DFT results

crystal & symmetry & theory & remark & enthalpy of mixing ΔH$_{mix}$ from the P2/c end members ZnMoO$_4$ and MgMoO$_4$ [meV/atom] \\
\hline
Mo$_4$ZnMg$_3$O$_{16}$ & C2 & B3PW91 & doubtful: it includes the strain energy of another functional's geometry & -0.224 \\